First-principles data

H2 adsorbed on amorphous SiO2 (4.1 OH per nm²) with Ru(tmm)(CO)3 chemisorbed as O-Ru(CO)3(tmm·H)* via H transfer from O-H* to the tmm ligand (cell footprint 1.45 nm²) was studied in ωB97M-V//r2SCAN+rVV10 (remark: not checked against measurements; one patch of a glass that a learned potential made; the slab has a lower form), where its energy change on adsorption of the intact molecule (negative if bound) equals -0.11 eV. WF6 adsorbed on a full inhibitor layer of acetylacetone (enol) (bound by Hacac + NH2* → C5H7O2* + NH3; 3.4 per nm²), less one molecule per cell, on a-Si3N4 slab terminated by NH2 (4.3 nm⁻²) and NH (4.3 nm⁻²) (cell footprint 1.16 nm²) was studied in r2SCAN+rVV10 (remark: not checked against measurements; one patch of a glass that a learned potential made; the slab has a lower form), where its energy change on adsorption of the intact molecule (negative if bound) equals -0.47 eV. HfCl4 adsorbed on a full inhibitor layer of bis(dimethylamino)dimethylsilane (bound by SiMe2(NMe2)2 → SiC6H17N2* + ½ H2; 1.9 per nm²) on bare Ru(0001) surface (cell footprint 1.57 nm²) was studied in rev-vdW-DF2//r2SCAN+rVV10 (remark: not checked against measurements), where its energy change on adsorption of the intact molecule (negative if bound) equals -0.63 eV.